Simulation summary

Task: estimate the r2SCAN+rVV10 result for the reaction B-O-H* + AlMe3 → B-O-AlMe2* + CH4 (next cycle's ligand exchange; following O-H* + BCl3 → O-BCl2* + HCl and then O-BCl2* + H2O → O-BCl(OH)* + HCl and then O-BCl(OH)* + H2O → O-B(OH)2* + HCl; the grafted B is bonded to one O of the surface) on α-cristobalite SiO2(101) with 4.9 single silanols per nm² (1.63 nm² cell).
Answer: calculated initial band gap E_g of the thin slab with its surface states 6.63 eV and calculated band gap E_g of the thin slab with surface states at the transition-state geometry 4.79 eV

Q: What does HSE06-D3(BJ)//r2SCAN+rVV10 give for the etch step (*Ge)2(*GeH)Ge(OH) + H2O(g) → (*Ge)(*GeH)Ge(OH)2 + *GeH (H2O breaking the Ge-Ge back bond) on (100)-oriented germanium (2×1 surface, 1 OH + 1 H on each dimer, all OH on one side of the dimer row) (at the Ge that starts bonded to O at 1.80, Ge at 2.44, Ge at 2.45 and Ge at 2.52 Å, whose 2.45 Å bond breaks, 1.28 nm² cell) (remark: its k-points omit Γ, so the gap may be too wide)?
A: The calculated energy gap E_g of the thin slab with its surface states prior to the reaction is 1.77 eV, the highest occupied level of the slab relative to the vacuum level before reaction is -5.31 eV, the E_LUMO (slab, before reaction, vs. vacuum) is -3.54 eV, the calculated energy gap E_g of the thin slab with its surface states at the transition state is 1.64 eV and the calculated gap between the highest occupied and lowest unoccupied levels of the thin slab with adsorbed products, including surface states is 1.77 eV.

Task: estimate the r2SCAN+rVV10 result for the reaction O-H* + MgCp2 → O-Mg(C5H5)* + CpH (first ligand exchange) on hydroxylated α-Al2O3(0001), with 5.1 terminal OH and 5.1 bridging OH per nm² (1.37 nm² cell).
Answer: calculated initial band gap E_g of the thin slab with its surface states 5.72 eV